Computed values

r2SCAN+rVV10 predicts that orthorhombic zirconium nickel germanide (ZrNiGe) in Pnma, no. 62 has a density of states within about 0.4 eV of the Fermi level of 0.427 states/eV per atom. SOGGA gives a (100)-oriented orthorhombic CdGaNO surface in Pca21, no. 29 (film 11.6 angstroms in thickness) (remark: doubtful: it includes the strain energy of another functional's geometry) a surface energy of 1.22 J/m². GGA-PBEsol gives a Rh dopant on a Ca site in orthorhombic CaZrO3 in Pnma, no. 62 (1/8 substitution) a net spin moment of the cell of 3 μB and a largest spin moment on one atom of 1.954 μB. GGA-PBEsol gives hexagonal yttrium rhodium silicide (Y2Rh3Si) in P63/mmc, no. 194 a density of states within about 0.4 eV of the Fermi level of 0.515 states/eV per atom. HSE predicts that a Ge dopant on a Ga site in tetragonal magnesium gallium tin arsenide (MgGa2SnAs4) in I-42m, no. 121 (1/8 substitution) (remark: doubtful: it includes the strain energy of another functional's geometry) has a substitution energy of 1.56 eV. HSE gives monoclinic Zn3Sb2O6 in P21/c, no. 14 a mean electron mass of 2.10 electron masses. r²SCAN predicts that a neutral Ti antisite on the Mo site (next to 6 Mo and 2 Ti) in tetragonal Ti-Mo compound TiMo8 in I4/mmm, no. 139 (calculated in a cell of 27 atoms) has a density of states within about 0.4 eV of the Fermi level of 0.582 states/eV per atom. r²SCAN predicts that the (010) surface plane of monoclinic gallium vanadium oxide (Ga2V2O7) in C2/m, no. 12 (film 12.8 angstroms in thickness) has a largest spin moment on one atom of 0.832 μB.